[PBE] N3Ti2Zr(10-10) in P-3m1, trigonal, 8.0 Å film: work function = 4.00 eV
[PBE] GeNi2Si(010) in Pmc2_1, orthorhombic, 17.0 Å film: work function = 4.37 eV
[LDA] Si4TiZr(110) in F222, orthorhombic, 4.3 Å film (remark: doubtful): work function = 3.91 eV
[PBEsol] CoMnScTa(110) in P4mm, tetragonal, 4.3 Å film (remark: doubtful): work function = 3.76 eV